First-principles data

| Compound | Space group | Method | ΔEf [eV atom⁻¹] | experiment |
|---|---|---|---|---|
| LaScS2 | R3m | vdW-DF3-opt1 | -2.17 | - |
| trigonal GaTaTiC | P-3m1 | r²SCAN | -0.76 | - |
| tetragonal Ga3Ni2Co | P4/mmm | r²SCAN | -0.29 | - |
| stishovite (silicon(IV) oxide) | - | GGA-PBEsol | -2.82 | formation enthalpy = -874.4 kJ/mol, or -3.0207 eV/atom (stishovite, 298 K) |